Calculated properties

compound	symmetry	theory	ΔEf [eV per atom]
AgSbSe3	Pnma	r²SCANh	-0.1
Gd2Te3	P-4m2	r2SCAN meta-GGA	-1.6